First-principles data

DLPNO-CCSD(T)/CBS//B3LYP-D4 plus ωB97M-V/SMD solvation run on reaction H3PO4 + SiH(OH)2(NHSiH3) → SiH3(NH2) + P(O)(OH)2(OSiH(OH)2) in water, undissociated molecules at 1 mol/L in pure water, no explicit solvent (remark: checked against only a few measurements) finished: free-energy change ΔG from reactants to products at 25 °C = -30.7 kJ/mol